| compound | symmetry | functional | result |
|---|---|---|---|
| YMg2Ag3 | P4/mmm | r²SCAN | Y 4d electron count per atom (filled states) 2.3; occupied Y 4d band center relative to the Fermi level -1.87 eV; Ag 4d electron count per atom (filled states) 9.8; occupied Ag 4d band center relative to the Fermi level -5.25 eV |
| Ag2Zn2Al | C2/c | r²SCAN | abs. cross section per particle volume (small sphere in water, 400–700 nm) 9.4 μm²/μm³; abs. cross section per particle volume (small sphere in water, 700–1350 nm) 5.3 μm²/μm³ |
| NaTl3Zn2F8 | P-3m1 | r²SCAN | formation energy from the elements -2.31 eV per atom |
| Hf3Cu4Si4 | Immm | r²SCAN | shortest Cu–Si distance 2.32 Å; shortest Hf–Si distance 2.76 Å |
| ScMg3Ag2 | P63/mmc | r²SCAN | interband part of Im ε(ω) at a photon energy of 3 eV 9.8; interband part of Im ε(ω) at a photon energy of 5 eV 3.4 |
| Rh2Ti4S9 | P-3c1 | r²SCAN | shortest Rh–S distance 2.39 Å; shortest Ti–S distance 2.41 Å |
| Sr2ScRhO6 | Fm-3m | r²SCAN | average partial charge on strontium by Bader partitioning 1.64 e; average partial charge on scandium by Bader partitioning 2.06 e; average partial charge on rhodium by Bader partitioning 1.87 e; average partial charge on oxygen by Bader partitioning -1.20 e |
| KLi2Bi3S6 | C2/m | r²SCAN shifted to the HSE06 gap + spin-orbit coupling | 589 nm refractive index along an indicatrix axis inclined at 31° to a 3.15; refractive index n for 589 nm light polarised at 43° to the c axis 3.74; index of refraction along b at a wavelength of 589 nm 3.86 |